Calculated properties

rev-vdW-DF2 predicts that the reaction MoO2F2* → MoOF2* + O* on Mo(110) precovered with 3.6 C2H5 per nm² (1.12 nm² cell) (remark: this method missed its lab check on clean surfaces' barriers; the layer rearranges into a higher form than its reference, and a lower one may exist; the clean surface was searched harder than the layer) has a transition-state energy relative to that on the clean surface, both referenced to the gas phase of 0.21 eV. PBEsol gives t-ZrO$_2$:Pr (P42/nmc) with 18.8% Pr on the cation sublattice and 4.69% charge-compensating V_O on the O sublattice (stress-free, one quasi-random Zr26Pr6O61 cell) (remark: not checked against measurements; the tetragonal cell is distorted, and is tetragonal only on average; nearer to cubic than to tetragonal) an average high-frequency dielectric constant ε$_∞$ of 5.36. r2SCAN gives a suspended 1.35 nm diameter [010]-oriented nanowire of PtSi (platinum silicide) (Pnma) (34 atoms per repeat, as Pt17Si17) a N(E$_F$) of 0.480 states/(eV atom). HSE06 gives a nearest-neighbor $\mathrm{Y_{Zr}}$–$\mathrm{H_{i}}$ pair in monoclinic ZrO$_2$ (P2$_1$/c) (charge -1, spin 1/2, about C1 symmetry, nucleus: O with 4 Zr at 2.15 to 2.29 Å, 2.15 Å from the atom with the most spin) (remark: this charge is never the stable one) a ¹⁷O isotropic hyperfine coupling constant of 0.89 MHz, a uniaxial hyperfine constant b of the oxygen-17 nucleus (A∥ = a + 2b) of -6.51 MHz, a ¹⁷O nuclear quadrupole coupling e²Qq/h of -0.34 MHz, a quadrupolar asymmetry parameter η$_Q$ of 0.73, a spin-up minus spin-down electron count in the atom's Voronoi cell of 0.075 electrons and a p-orbital spin population in the atom's PAW sphere of 0.016 electrons. r2SCAN ΔSCF on r2SCAN+rVV10 geometries gives a Si atom (in SiH2; bonded to 2 H, and to 2 O of the surface) of reacted SiH2Cl2 (split into SiH2 (on O) and 2 × Cl (on Ga)) on bare β-Ga2O3(010) (coverage 0.73 per nm²) (remark: its lab check passed, but had no case like this; the surface is metastable, as it has a lower form; other products may be lower) a Si 2p3/2 core ionization energy (relative to the vacuum level of the surface with no adsorbate, calibrated using one experimental peak) of 107.95 eV. ωB97M-V//ωB97X-D3(BJ) gives the gas-phase dissociation AlMe2(hmds) → AlMe(hmds) + CH3 (hmds: bis(trimethylsilyl)amido) (remark: not checked against measurements) a bond dissociation energy (BDE) at 0 K of 3.71 eV. r2SCAN on r2SCAN+rVV10 geometries predicts that a surface Zn atom (bonded to 4 O; 1.2 Å below the adsorbate-free surface's top heavy atom) beside intact adsorbed iPrOH on hydroxylated wurtzite ZnO(0001), with 5.6 bridging OH per nm² (coverage 0.92 per nm²) (remark: the slab has an unscreened polarization field; at best metastable, as a reacted form is lower; a bond of the surface opens) has a Bader effective charge of zinc in the ground state of 1.29 e and a Bader charge on Zn in the core-hole state, including the charge of the hole of 1.88 e. ωB97M-V//r2SCAN+rVV10 predicts that dicobalt hexacarbonyl tert-butylacetylene adsorbed on GaN(0001), with OH on three in four of the top Ga atoms and H2O on the rest (coverage 0.95 per nm², intact) (remark: not checked against measurements; the slab has an unscreened polarization field; the surface is metastable, as it has a lower form) has an E$_{ads}$ (negative for stable adsorption) of -0.99 eV. DD-RSH-CAM gives interstitial Si in InAlP2 (P-4m2) (remark: a lower state may be missing; a charge may not be stable; this method missed its lab check) a transition level ε(+3/+2) measured from the VBM of 0.34 eV, a transition level ε(+3/+2) measured down from the CBM of 2.04 eV, a transition level ε(0/-1) measured from the VBM of 2.14 eV, a transition level ε(0/-1) measured down from the CBM of 0.23 eV, a transition level ε(-1/-2) measured from the VBM of 2.19 eV and a transition level ε(-1/-2) measured down from the CBM of 0.18 eV. ωB97X-D3(BJ) predicts that the transition state of the gas-phase ligand exchange V(N(CH3)2)4 + Si2H6 → VH(N(CH3)2)3 + CH3N(CH3)SiH2SiH3 (doublet path) has a d(V–N) of the breaking bond of 2.05 Å, a Mayer bond order of the breaking V–N bond of 0.51, a d(Si–H) of the breaking bond of 1.60 Å, a Mayer bond order of the breaking Si–H bond of 0.57, an interatomic distance R(V-H) of the incipient bond of 1.89 Å and a Mayer bond order between the bond-forming V and H atoms of 0.33. r2SCAN gives cleavage fracture on (10$\bar{1}$0) planes in TiB$_2$ (titanium boride) (P6/mmm) (AlB2-type structure, cut between atomic planes 0.87 Å apart, with B outermost on one side and Ti on the other) (remark: r2SCAN probably overstates the clean faces' magnetism) a rigid decohesion energy at an opening of 0.15 Å of 0.319 J/m2, a rigid decohesion energy at an opening of 0.3 Å of 1.067 J/m2, a rigid decohesion energy at an opening of 0.45 Å of 2.016 J/m2, a rigid decohesion energy at an opening of 0.53 Å of 2.553 J/m2, a rigid decohesion energy at an opening of 0.6 Å of 3.024 J/m2 and a rigid decohesion energy at an opening of 0.8 Å of 4.308 J/m2. r2SCAN + transition-state theory predicts that interstitial H in amorphous In-Ga-Sn-Zn oxide (In:Ga:Sn:Zn = 2:1:1:2) (145-atom sample no. 4) (remark: a learned potential made the glass; the activation energy is too high, to judge by measurements on In-Ga-Zn oxides) has an E$_a$ of defect diffusion in charge state +1, 100–400 °C of 1.25 eV and a log D$_0$ (base 10, D$_0$ in cm²/s) from the Arrhenius relation D = D$_0$ exp(-E$_a$/kT), q = +1, 100 to 400 °C of -1.2. RPBE gives Si-site As at the coincidence heterointerface of NiSi$_2$(111) (Si termination) with TaN(0001) (WC prototype, Ta termination) (one solute atom per 0.88 nm², matched at 7:12 surface cells, rotated by 10.9°, TaN strained by -1% and -1%) (remark: not checked against measurements; an idealized interface, with no sites tried inside the TaN) a solute binding energy at the most stable site relative to a substitutional site in bulk NiSi$_2$, negative if bound of -0.29 eV. TASK gives S substituting for Si near the interface between Si$_4$O$_5$N$_2$ and Si(001) (2.9 Å into the Si from interface 1) (remark: one site in one model; one charge is only metastable; the same calculation in HSE06 missed its lab check) an E(+2/+1) − E$_V$, with E$_V$ of Si of -0.04 eV. LAK ΔSCF on r2SCAN geometries predicts that a Ga atom (with a share of the trapped electrons; neighbours O at 1.87, 1.93 and 1.95 Å; nearest metal Ga at 2.49 Å; 1.63 Å from the defect) at an O vacancy (charge 0; the missing O was bonded to 2 Ga and 2 Zn; nearest metals Ga at 1.2 Å, Ga at 1.6 Å, Zn at 2.4 Å, Zn at 2.4 Å and Zn at 3.4 Å) in gallium zinc oxide (amorphous, 1 Ga per 1 Zn) (remark: not checked against measurements; a learned potential made the glass) has a Ga 2p chemical shift in binding energy, referenced to the average of all Ga sites in the defect-free film of -0.24 eV. r2SCAN+rVV10 gives the reaction N-H* + Al(iBu)3 → N-Al(iBu)2* + isobutane (first ligand exchange) on β-Si3N4(0001) with 6.0 NH2 and 6.0 NH per nm² (1.50 nm² cell) a TS bond length of the new H-C bond of 1.43 Å, a TS bond length of the new Al-N bond of 1.92 Å, a TS bond length of the scissile N-H bond of 1.36 Å, a TS bond length of the scissile Al-C bond of 2.19 Å and a transition-state ν$_{imag}$ (lower bound) of 1364 cm⁻¹. G0W0@ωB97X-D3(BJ)//ωB97X-D3(BJ) predicts that gaseous SiCl3(NHMe) (name: trichloro(methylamino)silane) (remark: not checked against measurements) has a BE of occupied level 11 (levels counted from the highest, degeneracies grouped) of 22.6 eV, a BE of occupied level 12 (levels counted from the highest, degeneracies grouped) of 25.3 eV, a BE of occupied level 13 (levels counted from the highest, degeneracies grouped) of 26.3 eV and a BE of occupied level 14 (levels counted from the highest, degeneracies grouped) of 28.2 eV. HSE06 on r2SCAN geometries gives a Ga atom (bonded to 4 O; 3.80 Å from the defect) at interstitial H (charge -1; as H on metal; nearest metals Ga at 1.7 Å, In at 1.9 Å, In at 2.4 Å, Ga at 2.9 Å and Ga at 3.4 Å) in indium gallium oxide (amorphous, 1 In per 2 Ga) (remark: such values missed their lab check; a learned potential made the glass; usually not the lowest form at this charge) a gallium-71 quadrupolar coupling C_Q of -16.8 MHz. G0W0@r2SCAN + r2SCAN relaxation energies gives $\mathrm{Ni_{i}}$ in cubic Y$_2$O$_3$ (remark: a lower state may be missing; less sure for a partly filled d or f shell; the host's gap may be too narrow; not converged with the cell's size; not checked against measurements) a transition level ε(+1/0) measured from the VBM of 3.88 eV. detailed balance with unit sticking on optB88-vdW//rev-vdW-DF2 predicts that CH$_2$CF$_2$(ads) on Rh(100) (remark: the same calculation in rev-vdW-DF2 missed its lab check on binding energies) has a lg(k$_{des}$/s⁻¹) at T = 200 °C of 2.2, a lg(k$_{des}$/s⁻¹) at T = 300 °C of 4.7 and a lg(k$_{des}$/s⁻¹) at T = 400 °C of 6.4. r2SCAN predicts that the recoil ejection of HfCl2 from the surface of rearranged form of bare monoclinic HfO2(001), then modified (O replaced by 2 Cl: 2.8 per nm²) (kick along the outward normal to the group HfCl2 as a whole with ligands that it shared with its neighbours, which has 3 Hf-O and 2 Cl-Hf bonds to the surface and whose Hf lies 2.27 Å below the highest atom, 1.06 nm² cell at 0 K) has an avg. Bader charge (bonded O neighbors, pre-kick) of -1.26 e. optB88-vdW on rev-vdW-DF2 geometries predicts that an ordered monolayer of the alkyne C8H6 (R-C≡CH → RCC* + ½ H2, R = phenyl) on adsorbate-free Ni(111) surface (4.81 molecules per nm², 2 per cell) (remark: not checked against measurements; uncertain by about 0.2 μB) has a coating-induced spin moment change of the ferromagnetic slab of -1.3 μB per molecule. PBE0-D3(BJ)/SMD//B3LYP-D4 gives the aqueous cleavage of the Sc-O bond of ScF2(H2O)-OSc(OH)2(H2O) (a cluster model of Sc2O3) by HF2⁻ (3 further explicit waters, etchant at 1 mol/L, a path on which the metal first binds the new group) (remark: this method missed its lab check; includes the metal's uptake of water; the metal may hold too few waters; forms with a further bridge, which can be much lower, were left out) a relative Gibbs energy of IM3 (bond unbroken, new non-aqua ligand on the metal center, separated reactants = 0, 25 °C) of -91.6 kJ/mol, a G(TS4) − G(separated reactants) for Sc-O cleavage at 25 °C of -82.4 kJ/mol and a relative Gibbs energy of the post-reaction complex (25 °C, separated reactants as zero) of -103.8 kJ/mol. r2SCAN predicts that the bcc W Σ3 (112)[1$\bar{1}$0] coherent twin boundary with Ta at the boundary (1.36 solute atoms per nm²) (remark: this method missed its lab check; the solute's site lies off the boundary plane) has a lowest segregation energy E$_{seg}$,min with respect to the most stable solute site in bulk W (negative if bound) of 0.02 eV.